First-principles data

With ωB97M-V//PBE0-D3(BJ), we obtain for the gas-phase reaction As(NMe2)3 → AsH(NMe2)2 + MeN=CH2 (remark: not checked against measurements) an enthalpy of reaction at 298 K of 101.5 kJ mol⁻¹, a reaction Gibbs free energy at 298 K and 1 bar of 48 kJ mol⁻¹, a reaction Gibbs free energy at 500 K and 1 bar of 10 kJ mol⁻¹ and a reaction Gibbs free energy at 700 K and 1 bar of -26 kJ mol⁻¹.
Calculations on the gas-phase protolysis MoH2Cp2 + HCl → MoH2CpCl + CpH with ωB97M-V//ωB97X-D3(BJ) (remark: this method missed its lab check on transition metals' reaction enthalpies) yield a ΔH_rxn at 298 K of 128.2 kJ mol⁻¹, a ΔGr at 1 bar and 100 °C of 106.6 kJ mol⁻¹, a ΔGr at 1 bar and 200 °C of 100.9 kJ mol⁻¹, a ΔGr at 1 bar and 300 °C of 95.4 kJ mol⁻¹ and a ΔGr at 1 bar and 400 °C of 90.1 kJ mol⁻¹.
Calculations on the gas-phase reaction Zr(OiPr)4 + NH3 → Zr(NH2)(OiPr)3 + iPrOH with ωB97M(2)//PBE0-D3(BJ) (remark: not checked against measurements) yield an enthalpy of reaction at 298 K of 82.3 kJ mol⁻¹.
Calculations on the gas-phase reaction CH3C(CH2)CCH → CH2C(CH2)CCH + H with RPBE//PBE0-D3(BJ) (remark: not checked against measurements) yield an enthalpy of reaction at 298 K of 346.5 kJ mol⁻¹.
Calculations on the bimolecular gas-phase exchange WCl5 + Zn(C2H5)2 → W(C2H5)Cl4 + Zn(C2H5)Cl with CCSD(T)//ωB97X-D3(BJ) (remark: not checked against measurements; strong spin-orbit coupling is left out) yield a ΔH_rxn at 298 K of -85.6 kJ mol⁻¹.
Calculations on the bimolecular gas-phase exchange PtCl2(CO)2 + SiH2Cl2 → PtHCl(CO)2 + SiHCl3 with ωB97M-V//ωB97X-D3(BJ) (remark: not checked against measurements) yield a ΔH_rxn at 298 K of -76.6 kJ mol⁻¹, a ΔGr at 1 bar and 100 °C of -80.1 kJ mol⁻¹, a ΔGr at 1 bar and 200 °C of -81.1 kJ mol⁻¹, a ΔGr at 1 bar and 300 °C of -82.2 kJ mol⁻¹ and a ΔGr at 1 bar and 400 °C of -83.3 kJ mol⁻¹.
With rev-vdW-DF2//PBE0-D3(BJ), we obtain for the gas-phase reaction Al(Me-amd)(CH3)2 → Al(Me-amd)(CH3) + CH3 (Me-amd: N,N'-dimethylacetamidinate) (remark: not checked against measurements) an enthalpy of reaction at 298 K of 337.3 kJ mol⁻¹.
Calculations on the gas-phase reaction Hf(OEt)4 + H2O → Hf(OH)(OEt)3 + EtOH with ωB97M(2)//PBE0-D3(BJ) (remark: not checked against measurements) yield an enthalpy of reaction at 298 K of 11.8 kJ mol⁻¹.
Calculations on the gas-phase reaction CH3CH(OH)CH2NCH2 → CH3C(CH2)OH + CH2NH with ωB97M(2)//PBE0-D3(BJ) (remark: not checked against measurements) yield an enthalpy of reaction at 298 K of 66.4 kJ mol⁻¹.
With CCSD(T)//PBE0-D3(BJ), we obtain for the gas-phase reaction TaF5 + SiH4 → TaHF4 + SiH3F (remark: not checked against measurements) an enthalpy of reaction at 298 K of 51.6 kJ mol⁻¹.
Calculations on the gas-phase reaction cyclo[CH2CH2CH2CH2CH2CH2CH2CH2] → cyclo[CH2CH2CH2CH2CH2CH2CHCH] + H2 with PBE0-D3(BJ) (remark: not checked against measurements) yield an enthalpy of reaction at 298 K of 130.4 kJ mol⁻¹ and a ΔS_rxn (298 K, 1 bar) of 133 J/(mol K).
Calculations on the gas-phase reaction Zr(N(CH3)2)4 + HOSiH2OSiH2OH → Zr(OSiH2OSiH2OH)(N(CH3)2)3 + HN(CH3)2 (second reactant: a molecular model of a pair of neighbouring silanols; surface modeled: silica) with PBE0-D3(BJ)//ωB97X-D3(BJ) (remark: not checked against measurements; a species has a lower, rearranged form) yield a ΔH_rxn at 298 K of -117.3 kJ mol⁻¹.